DFT results

Calculations on Cd_Yb[0] (14-fold site) in tetragonal Yb5Cu2Cd in I4/mcm (32-site supercell) with GGA-PBEsol (remark: doubtful: the average over energy may be far from the value at the Fermi level itself, and can even change the other way) yield a DOS within ~0.4 eV of E_F of 5.614 states/eV per atom.